First-principles data

a-HfO2 with an OH site density of 6.7 sites/nm², reaction O-[C2H6ClSi]* + Hf(NMe2)4 → O-Hf(NMe2)3* + [C2H6ClSi]NMe2 (Hf(NMe2)4 = tetrakis(dimethylamido)hafnium) at a full inhibitor layer of dichlorodimethylsilane (bound by SiMe2Cl2 + H* → SiC2H6Cl* + HCl; 3.3 per nm²), less one molecule per cell,, supercell area of 1.19 nm² | rev-vdW-DF2//r²SCAN+rVV10 (remark: not checked against measurements; an unconfirmed saddle; one patch of a glass that a learned potential made) | transition-state energy relative to the separated reactants: 1.14 eV | energy barrier with respect to the adsorbed state: 1.74 eV